DFT results

Mn2SiW (Ama2, #40) | HSE06 hybrid DFT | calculated band gap 0.00 eV
CoIr3Sb4Se4 (R3, #146) | HSE06 hybrid DFT | calculated minimum direct band gap 1.902 eV
Al4As3BBi2 (R3m, #160) | r2SCAN meta-GGA | atomic volume 24.6 Å^3/atom
ordered NbS0.75Se1.25 (P3m1, #156), [1-100] axis strained uniaxially by +1.2% | v2-sregTM | density of states N(E) averaged over approximately E_F ± 0.4 eV 0.724 states/eV per atom
ReS3SeSn (P3m1, #156) | vdW-DF-cx (remark: doubtful: it includes the strain energy of another functional's geometry) | E_f -0.23 eV atom⁻¹
GePdSi (I4mm, #107) | LAK | density of states N(E) averaged over approximately E_F ± 0.2 eV 0.376 states/eV per atom | average v_F 9.088 10⁵ m/s
F6Tl2V (Fm-3m, #225), [111] axis strained uniaxially by -0.8% | r2SCAN meta-GGA (remark: doubtful: the cells may be in different spin or electronic states, so their differences needn't come from the stated change) | lowest zone-center optical phonon frequency (negative if imaginary) -932.7 cm⁻¹
GeLi2Se3 (Imm2, #44) | HSE06 hybrid DFT | E_f -0.87 eV atom⁻¹
O6Ru2Sr (P-31m, #162), shear strain of +1.5% between the [1-100] and [0001] directions | vdW-DF3-opt2 | lowest zone-center optical phonon frequency (negative if imaginary) 100.5 cm⁻¹
Cr2Co (Fd-3m), -1% biaxial strain in the (111) plane | HSE06 hybrid DFT | atomic volume 10.9 Å^3/atom
KTaF6 (R-3) | DFT (PBEsol) | lowest zone-center optical phonon frequency (negative if imaginary) 20.49 cm⁻¹ | mean high-frequency relative permittivity 1.731 | directionally averaged long-wavelength refractive index 1.316 | optical birefringence (extraordinary minus ordinary) 0.000
ordered Al0.25In0.375Ga0.375N (P3m1, #156) | HSE06 hybrid DFT | calculated band gap 1.35 eV
Cd5Hg2S6Se (Imm2) | DFT (PBEsol) (remark: doubtful: the gap is so narrow that the bands may be inverted) | electron effective mass 0.05 m0
Ga2IrRuSr (I-4m2, #119) | PET-OMat-S (machine-learned potential) | K_0 68 GPa
AlN3Sc2 (C2/m, #12), using the Sc2GaN3 cell parameters | r2SCAN meta-GGA (remark: without LO-TO splitting) | top zone-centre optical mode 735 cm⁻¹
Ge3SiSr (I4mm, #107) | DFT (PBEsol) | room-temperature resistivity 27.6 μΩ-cm
MoNbP3V (R3, #146), +1.6% isotropic strain within the (0001) plane | r2SCAN meta-GGA | length of lattice vector a 5.708 Å | unit-cell edge length c 9.511 Å | density 6.176 g/cm³ | average nearest-neighbor distance ⟨d_NN⟩ 2.455 Å | shortest Nb–neighbor distance in the first coordination shell 2.482 Å | distance from niobium to the furthest atom in its first coordination sphere 2.505 Å
Ba2BrInO3 (P4/nmm, #129) | DFT (PBEsol) | static k value 27.4
AlCo4GeIn2 (Pmmm, #47) | rVV10 | density of states N(E) averaged over approximately E_F ± 0.4 eV 0.601 states/eV per atom | DOS spin polarization near E_F 10.28 % | maximum local spin moment 0.619 μB
BCIn2Ni4Rh2 (I4/mmm, #139) | r2SCAN meta-GGA | atomic volume 12.3 Å^3/atom
gallium(III) arsenate (I-4, #82), using the AlAsO4 cell parameters | HSE06+BSE | binding energy E_b of the lowest-energy direct exciton 1.398 eV | lowest bright exciton energy 4.505 eV | BSE refractive index at 589 nm 1.704
ordered KMgSb0.5P0.5 (P21/m, #11), superlattice with a 2 + 2 repeat | PET-OMAD-S (machine-learned potential) | VRH shear modulus G 16.79 GPa | modulus of elasticity (Hill average) 41.08 GPa | Poisson's ratio (Hill) 0.223 | speed of sound (longitudinal, polycrystalline) 4.118 km s⁻¹ | v_t (polycrystal) 2.458 km s⁻¹ | Θ_D (elastic) 267.3 K
BiIr4P4Sb3 (P1, #1) | r2SCAN meta-GGA | density 10.71 g/cm³ | average nearest-neighbor distance ⟨d_NN⟩ 2.422 Å | length of lattice vector a 6.223 Å | lattice parameter b 6.287 Å | unit-cell edge length c 6.294 Å | average distance from Sb to its 4 nearest neighbors 2.662 Å
Fe5Ge (Cmmm) | HSE06 hybrid DFT | E_f -0.10 eV atom⁻¹